Simulation summary

r2SCAN+rVV10 gives Ag$_{2}$F(10-10) grown on CuSbS$_{2}$(001) (remark: this method failed a lab check: work of separation) a work of separation of 0.86 J/m².